{"formula": "ordered MgZr0.5Ti0.5O3", "sg": "P21/c, no. 14", "xc": "rigid-ion Morse (force field)", "remark": "doubtful: the cell and its end members may not have kept one structure", "E_mix (ref. MgTiO3 and MgZrO3, both Pnma) [meV atom⁻¹]": 2.185}
{"formula": "ordered MgZr0.75Ti0.25O3", "sg": "P-1, no. 2", "xc": "DFT-r2SCAN", "remark": "doubtful: the cell and its end members may not have kept one structure", "E_mix (ref. MgTiO3 and MgZrO3, both Pnma) [meV atom⁻¹]": 9.814}